Computed values

With r²SCAN+rVV10, we obtain for monoclinic (P21/c) ZrO2 with Sc on 6.25% of the cation sites and compensating vacancies on 1.56% of the O sites (clamped to the polar phase's (001) plane at -3% biaxial strain, in its own lowest orientation, one quasi-random Zr30Sc2O63 cell) a theoretical density of 5.923 g/cm^3 and an effective polar vibrational mode frequency of 375 cm-1.

Calculations on the gas-phase ion-pair formation e⁻ + Hf(NHMe)(OMe)3 → Hf(OMe)3⁺ + NHMe⁻ + e⁻ with B2GP-PLYP-D3(BJ)//ωB97X-D3(BJ) (remark: not checked against measurements) yield a thermochemical reaction threshold ΔE(0 K) of 9.73 eV.

Calculations on a Ga atom (bonded to 4 O at 1.81 to 1.90 Å) (the lower in coupling of 2 such) in Ga₂O₃ (amorphous) (melt-quench model no. 1, without defects) with LAK on r²SCAN geometries (remark: such values missed their lab check; a learned potential made the glass) yield a quadrupole interaction constant C_Q of the ⁷¹Ga nucleus of -22.5 MHz.

Calculations on threefold-coordinated Si atom bonded to two Si and one O, close to the SiO₂/Si(001) interface (1.2 Å into the Si from interface 1, total charge 0, reaction: Si-H + HF → Si-F + H2) with r2SCAN (remark: one path at one site in one model; the reactants have a lower arrangement; not checked against measurements) yield an initial-state energy relative to the isolated neutral passivated site and gas-phase HF of -0.04 eV.

With r2SCAN, we obtain for a Zn atom (bonded to 5 O; 2.54 Å from the defect) at interstitial H (charge -1; as H on metal; nearest metals In at 1.8 Å, Zn at 2.2 Å, Zn at 2.5 Å, Zn at 3.2 Å and In at 3.3 Å) in a-InGaZnO (In:Ga:Zn = 5:1:6) (remark: not checked against measurements; a learned potential made the glass; usually not the lowest form at this charge; without the cell's charged background, about 0.2 eV higher per unit of positive charge; with the core hole its sign may differ) an initial-state contribution to the Zn 1s binding energy shift from the average over Zn atoms in the defect-free film of -0.27 eV and an initial-state ΔBE(Zn 1s) vs. the same atom without the defect of -0.07 eV.

Calculations on an O atom (neighbours In at 2.18 Å (which has 5 O), In at 2.20 Å (6 O), In at 2.22 Å (5 O), In at 2.40 Å (6 O); 2.4 Å from the defect) at an O vacancy holding one H (charge +1; as H on metal; the missing O was bonded to 4 In; nearest metals In at 2.0 Å, In at 2.4 Å, In at 2.5 Å, In at 2.6 Å and In at 3.2 Å) in amorphous In-Ga mixed oxide with a molar In-to-Ga ratio of 3:1 with LAK on r²SCAN geometries (remark: such values missed their lab check; a learned potential made the glass) yield a ¹⁷O NMR quadrupolar coupling parameter C_Q of -1.50 MHz and a η (EFG) of 0.51.

With rev-vdW-DF2, we obtain for AlH2(iPr-amd) adsorbed on Al/Ni-terminated NiAl(110) (iPr-amd: N,N'-diisopropylacetamidinate) (remark: this method missed its lab check) a binding energy to the surface (negative if bound) of -2.29 eV and a reaction energy to form it from solid aluminum and gaseous CH₄, NH₃ and H₂ of 3.93 eV.

Calculations on the elementary step SiH₃Cl* → SiH₂Cl* + H* on Si-terminated MoSi₂(10-11) (hexagonal phase) with optB88-vdW//rev-vdW-DF2 (remark: the same calculation in rev-vdW-DF2 missed its lab check; the saddle is mainly another motion than the bond's breaking; further bonds break past the saddle) yield a forward barrier E_a,fwd, referenced to the adsorbed reactant of 0.28 eV and a transition-state energy relative to the gas-phase reactant of -0.13 eV.